Calculated properties

According to r2SCAN, the 119Sn Mössbauer spectrum of Mg3PdSn in Pmma has a Sn IS vs. CaSnO3 or SnO2 of 2.29 mm/s, a Sn Mössbauer ΔE_Q of -0.80 mm/s, a Sn-site V_zz of 9.57 ×10²¹ V/m² and a tin electric field gradient (EFG) asymmetry parameter of 0.15. According to r2SCAN, the 119Sn Mössbauer spectrum of Mg4Ir2SnSi in P-6m2, no. 187 has a Sn IS vs. CaSnO3 or SnO2 of 1.60 mm/s, a Sn Mössbauer ΔE_Q of -2.59 mm/s, a Sn-site V_zz of 31.2 ×10²¹ V/m² and a tin electric field gradient (EFG) asymmetry parameter of 0.00. According to r2SCAN, the 119Sn Mössbauer spectrum of Ag7Au2In2Sn in Imm2, no. 44 has a Sn IS vs. CaSnO3 or SnO2 of 1.90 mm/s, a Sn Mössbauer ΔE_Q of 0.26 mm/s, a Sn-site V_zz of -3.03 ×10²¹ V/m² and a tin electric field gradient (EFG) asymmetry parameter of 0.54. According to r2SCAN+rVV10, the 119Sn Mössbauer spectrum of HgSnSe in P3m1, no. 156 has a Sn IS vs. CaSnO3 or SnO2 of 3.18 mm/s, a Sn Mössbauer ΔE_Q of 0.35 mm/s, a Sn-site V_zz of -4.27 ×10²¹ V/m² and a tin electric field gradient (EFG) asymmetry parameter of 0.00. At the r2SCAN level, the 119Sn Mössbauer spectrum of MgGaSn2 in P4/mmm shows a Sn IS vs. CaSnO3 or SnO2 of 2.62 mm/s, a Sn Mössbauer ΔE_Q of 0.52 mm/s, a Sn-site V_zz of -6.27 ×10²¹ V/m² and a tin electric field gradient (EFG) asymmetry parameter of 0.00. According to r2SCAN, the 119Sn Mössbauer spectrum of SnVO(PO4) in P-1, no. 2 has a Sn IS vs. CaSnO3 or SnO2 of 3.70 mm/s, a Sn Mössbauer ΔE_Q of 2.43 mm/s, a Sn-site V_zz of -28.4 ×10²¹ V/m² and a tin electric field gradient (EFG) asymmetry parameter of 0.43. At the r2SCAN+rVV10 level, the 119Sn Mössbauer spectrum of SnTeSe4 in P2/m, no. 10 shows a Sn IS vs. CaSnO3 or SnO2 of 1.40 mm/s, a Sn Mössbauer ΔE_Q of -0.03 mm/s, a Sn-site V_zz of 0.35 ×10²¹ V/m² and a tin electric field gradient (EFG) asymmetry parameter of 0.93. According to r2SCAN, the 119Sn Mössbauer spectrum of Pd6Sn2Sb in P-62m, no. 189 has a Sn IS vs. CaSnO3 or SnO2 of 1.69 mm/s, a Sn Mössbauer ΔE_Q of -1.33 mm/s, a Sn-site V_zz of 16.0 ×10²¹ V/m² and a tin electric field gradient (EFG) asymmetry parameter of 0.00. At the r2SCAN level, the 119Sn Mössbauer spectrum of BaIn2Sn2 in I4/mmm, no. 139 shows a Sn IS vs. CaSnO3 or SnO2 of 2.37 mm/s, a Sn Mössbauer ΔE_Q of -0.72 mm/s, a Sn-site V_zz of 8.70 ×10²¹ V/m² and a tin electric field gradient (EFG) asymmetry parameter of 0.00. According to r2SCAN, the 119Sn Mössbauer spectrum of Ba3In9Sn2 in Immm, no. 71 has a Sn IS vs. CaSnO3 or SnO2 of 2.54 mm/s, a Sn Mössbauer ΔE_Q of 1.08 mm/s, a Sn-site V_zz of -12.8 ×10²¹ V/m² and a tin electric field gradient (EFG) asymmetry parameter of 0.32. At the r2SCAN+rVV10 level, the 119Sn Mössbauer spectrum of HgCdSnSe4 in I-4, no. 82 shows a Sn IS vs. CaSnO3 or SnO2 of 1.61 mm/s, a Sn Mössbauer ΔE_Q of 0.15 mm/s, a Sn-site V_zz of -1.76 ×10²¹ V/m² and a tin electric field gradient (EFG) asymmetry parameter of 0.00. According to r2SCAN, the 119Sn Mössbauer spectrum of MgTi2Sn in P4/mmm, no. 123 has a Sn IS vs. CaSnO3 or SnO2 of 1.58 mm/s, a Sn Mössbauer ΔE_Q of 0.50 mm/s, a Sn-site V_zz of -5.64 ×10²¹ V/m² and a tin electric field gradient (EFG) asymmetry parameter of 0.64. According to r2SCAN, the 119Sn Mössbauer spectrum of Sr3In9Sn2 in Immm, no. 71 has a Sn IS vs. CaSnO3 or SnO2 of 2.57 mm/s, a Sn Mössbauer ΔE_Q of 0.82 mm/s, a Sn-site V_zz of -9.51 ×10²¹ V/m² and a tin electric field gradient (EFG) asymmetry parameter of 0.46. At the r2SCAN level, the 119Sn Mössbauer spectrum of ZnGaSn in F-43m, no. 216 shows a Sn IS vs. CaSnO3 or SnO2 of 2.40 mm/s and a Sn Mössbauer ΔE_Q of 0.00 mm/s. At the r2SCAN level, the 119Sn Mössbauer spectrum of La2Rh5Zn2Sn in P4/mbm shows a Sn IS vs. CaSnO3 or SnO2 of 1.50 mm/s, a Sn Mössbauer ΔE_Q of -0.37 mm/s, a Sn-site V_zz of 4.42 ×10²¹ V/m² and a tin electric field gradient (EFG) asymmetry parameter of 0.00. At the r2SCAN level, the 119Sn Mössbauer spectrum of BaMgSn in P63/mmc, no. 194 shows a Sn IS vs. CaSnO3 or SnO2 of 1.82 mm/s, a Sn Mössbauer ΔE_Q of -0.02 mm/s, a Sn-site V_zz of 0.22 ×10²¹ V/m² and a tin electric field gradient (EFG) asymmetry parameter of 0.00. At the r2SCAN level, the 119Sn Mössbauer spectrum of Y3RhIr2In2Sn in Amm2, no. 38 shows a Sn IS vs. CaSnO3 or SnO2 of 1.66 mm/s, a Sn Mössbauer ΔE_Q of -0.05 mm/s, a Sn-site V_zz of 0.61 ×10²¹ V/m² and a tin electric field gradient (EFG) asymmetry parameter of 0.47. According to r2SCAN, the 119Sn Mössbauer spectrum of FeSnF6 in P-1, no. 2 has a Sn IS vs. CaSnO3 or SnO2 of -0.28 mm/s, a Sn Mössbauer ΔE_Q of -0.22 mm/s, a Sn-site V_zz of 2.32 ×10²¹ V/m² and a tin electric field gradient (EFG) asymmetry parameter of 0.88. According to r2SCAN+rVV10, the 119Sn Mössbauer spectrum of SnGeO3 in R-3, no. 148 has a Sn IS vs. CaSnO3 or SnO2 of 2.92 mm/s, a Sn Mössbauer ΔE_Q of 2.00 mm/s, a Sn-site V_zz of -24.1 ×10²¹ V/m² and a tin electric field gradient (EFG) asymmetry parameter of 0.00. According to r2SCAN, the 119Sn Mössbauer spectrum of ThBeSn in P63/mmc, no. 194 has a Sn IS vs. CaSnO3 or SnO2 of 1.60 mm/s, a Sn Mössbauer ΔE_Q of 0.14 mm/s, a Sn-site V_zz of -1.73 ×10²¹ V/m² and a tin electric field gradient (EFG) asymmetry parameter of 0.00. According to r2SCAN+rVV10, the 119Sn Mössbauer spectrum of Cr4SnTe8 in R-3m, no. 166 has a Sn IS vs. CaSnO3 or SnO2 of 3.27 mm/s, a Sn Mössbauer ΔE_Q of 0.47 mm/s, a Sn-site V_zz of -5.72 ×10²¹ V/m² and a tin electric field gradient (EFG) asymmetry parameter of 0.00. At the r2SCAN level, the 119Sn Mössbauer spectrum of Mg3Ru2IrSn3 in P-62m, no. 189 shows a Sn IS vs. CaSnO3 or SnO2 of 1.62 mm/s, a Sn Mössbauer ΔE_Q of -0.91 mm/s, a Sn-site V_zz of 11.0 ×10²¹ V/m² and a tin electric field gradient (EFG) asymmetry parameter of 0.13. According to r2SCAN+rVV10, the 119Sn Mössbauer spectrum of La2SnTe in R-3m, no. 166 has a Sn IS vs. CaSnO3 or SnO2 of 1.99 mm/s, a Sn Mössbauer ΔE_Q of -0.06 mm/s, a Sn-site V_zz of 0.67 ×10²¹ V/m² and a tin electric field gradient (EFG) asymmetry parameter of 0.00. At the r2SCAN level, the 119Sn Mössbauer spectrum of BaNiPdSn2 in I-4m2, no. 119 shows a Sn IS vs. CaSnO3 or SnO2 of 1.95 mm/s, a Sn Mössbauer ΔE_Q of -1.10 mm/s, a Sn-site V_zz of 13.2 ×10²¹ V/m² and a tin electric field gradient (EFG) asymmetry parameter of 0.20.